| Crystal | Symmetry | Case | Method | Remark | Result |
|---|---|---|---|---|---|
| gaseous SnFI | - | name: fluoroiodotin | ωB97M-V without VV10//ωB97X-D3(BJ) | - | magnitude of the dipole moment 3.09 D |
| H-covered (000-1) surface of In0.25Ga0.75N | - | reaction Mg(C5H5)2(g) + H* → MgC5H5* + C5H6(g) (exchange with a surface group; the molecule's C atom bonds to the surface group's H atom, and the rest of the molecule stays on the surface) at a surface N atom, 75% H coverage of the top-layer atoms, lateral cell area 1.11 nm² | HSE06-D3(BJ)//r2SCAN+rVV10 | not checked against measurements; a higher saddle may lie on the way; a lower path may exist; one random arrangement of the alloy | surface reaction barrier from the adsorbed reactant, E_act 2.63 eV; apparent activation energy (TS relative to the separated reactants) 1.19 eV; reverse barrier from the adsorbed products 1.85 eV; ΔE‡_overall, largest rise from any state to a subsequent one, desorption step included 2.63 eV |
| a-InGaZnO4 | - | O atom (bonded to 2 In and 2 Zn; 3.32 Å from the defect) at an O vacancy holding one H (charge -1; as H on metal; the missing O was bonded to 2 In and 1 Ga; nearest metals Ga at 2.1 Å, Ga at 2.3 Å, In at 2.6 Å, In at 2.8 Å and In at 3.5 Å) | r2SCAN | not checked against measurements; a learned potential made the glass; it may ionize in a larger cell; metals trap two of the electrons, and in HSE06 such forms are almost never as stable as charge +1; without the cell's charged background, about 0.2 eV higher per unit of positive charge; with the core hole its sign may differ | initial-state contribution to the O 1s binding energy shift from the average over O atoms in the defect-free film 0.00 eV; initial-state ΔBE(O 1s) vs. the same atom without the defect -0.41 eV |
| polar orthorhombic (Pca21) Hf0.5Zr0.5O2 with Ga on 12.5% of the cation sites and Ta on 12.5% of the cation sites | - | stress-free, one quasi-random Hf12Zr12Ga4Ta4O64 cell | r2SCAN | not checked against measurements; the polar phase is strongly distorted; uncertain, as one strain is very soft | Hill-averaged bulk modulus 140 GPa; modulus of rigidity (Hill average) 69 GPa |
| polar o-HfO2 with 6.25% of the cations replaced by In and 1.56% of the O sites left vacant as compensation | - | coherently strained (111) film, +2% biaxial, disorder represented by one Hf30In2O63 quasirandom cell, single ferroelectric domain, 1-axis long, 3-axis parallel to the fluorite-referenced polarization | PBEsol | not checked against measurements | effective d33 of a film clamped by its substrate, along the film normal -0.58 pm/V |
| acetic acid adsorbed on hydroxylated bixbyite Y2O3(111), with 3.1 bridging OH per nm² | - | coverage 0.52 per nm², reacted: split into C2H3O2 (on Y) and H (on O), 1 O-H bond opened | RPBE-D3//r2SCAN+rVV10 | not checked against measurements; other products may be lower | reactive chemisorption energy, gas-phase reference (negative = exothermic) -2.26 eV |
| initially bare CoSi2(111), ending in a Si-Co-Si trilayer, after adsorbing 24.6 H per nm² | - | 1.10 nm² cell | r2SCAN+rVV10 | a rebuilt layer, which a real surface needn't reach | WF 4.66 eV; ΔWF vs. unmodified surface -0.68 eV |
| layered hexagonal (held flat) Al0.67Sc0.33N with Lu on 12.5% of the cation sites | - | stress-free, one quasi-random Al26Sc16Lu6N48 cell | PBEsol | not checked against measurements | lattice parameter a 3.501 Å; unit-cell edge c 4.374 Å |
| metal-insulator-metal stack (amorphous Al2O3, TiN(001) electrodes) | - | N atom (bonded to 5 Ti at 2.03 to 2.15 Å; in the electrode's outer plane) in a stack | PBEsol ΔSCF on r2SCAN geometries | atoms' shifts narrowly missed their lab check; one small model of the interface; the stack has a lower, rebuilt form | XPS binding energy of N 1s with respect to the Fermi level, calibrated to a single experimental line 397.06 eV; XPS binding-energy shift of N 1s referenced to the average line in the electrode's interior -0.30 eV; N 1s BE shift due to initial-state effects, relative to the average BE inside the electrode -0.25 eV; N 1s ΔBE (screening contribution, vs. electrode-interior average) -0.05 eV |
| reaction Ti(CH3CH(CH2)CH3)Cl3* + H* → TiCl3* + CH3CH(CH3)CH3* on Al-terminated γ-TiAl(110) | - | - | RPBE//rev-vdW-DF2 | this method puts whole depositions too far uphill; may include the slab's own magnetism | reaction energy at infinite separation of the adsorbed species -0.48 eV |
| amorphous In-Ga-Zn oxide (In:Ga:Zn = 1:2:1) | - | Ga atom (neighbours O at 1.80, 1.85 and 1.86 Å; nearest metal Zn at 2.81 Å; 1.59 Å from the defect) with the most spin in its sphere at an O vacancy holding one H (charge 0; as H on metal; the missing O was bonded to 2 Ga and 1 Zn; nearest metals Ga at 1.6 Å, Zn at 2.1 Å, Ga at 2.3 Å, Ga at 3.1 Å and Zn at 3.1 Å) | r2SCAN | a learned potential made the glass; this form is never the stable one in HSE06 | s-like net spin within the atom's PAW radius 0.076 electrons; atomic p spin population (PAW sphere) 0.107 electrons; d contribution to the atomic spin moment inside the PAW sphere 0.012 electrons |
| near-interface C dangling bond with three Si back-bonds at SiO2 on both polar faces of 4H-SiC, in model 2 | - | interface 2 (SiO2 on the carbon face, (000-1), of 4H-SiC), 0.9 Å into the 4H-SiC | TASK | one site in one model; the same calculation in HSE06 failed its lab check | thermodynamic charge-state transition energy (0/-1) measured from the valence band top of 4H-SiC 1.31 eV |
| molybdenum (110) surface with a half-monolayer (2×1) oxygen overlayer in threefold hollow sites, after adsorption of 3.6 fluorine atoms per square nanometer | - | reaction HF(g) → F(surface) + 1/2 H2(g), lateral cell area of 1.12 nm² | rev-vdW-DF2//r2SCAN+rVV10 | r2SCAN+rVV10 missed its lab check | ΔEr averaged over coverage from 0 to this value -1.08 eV |
| single Rh adatom at a B-type step on Rh(111) with 50% Si in the edge row, at every other site | - | - | transition-state theory on r2SCAN+rVV10 with PBEsol's prefactor | this method missed its lab check on barriers; the slab's magnetism may be an artefact; the added element's arrangement is assumed; the prefactor is assumed, and may be tenfold off | exchange rate per path for step descent at 25 °C 1.9e+08 s⁻¹; exchange rate per path for step descent at 100 °C 1.2e+09 s⁻¹; exchange rate per path for step descent at 250 °C 1.1e+10 s⁻¹; exchange rate per path for step descent at 400 °C 3.5e+10 s⁻¹ |
| Mo3Si | Pm-3n, no. 223 | H_i, another low-energy site, H with 1 Si and 3 Mo neighbors, 1.63 Å from the nearest ideal Si lattice position | r2SCAN | - | QTAIM atomic charge q(H) -0.59 e; H Bader volume 3.6 Å^3 |
| HfNi3 | R-3m, no. 166 | structure optimized with r2SCAN | r2SCAN | - | average carrier speed at the Fermi level 4.30 ×10⁵ m/s |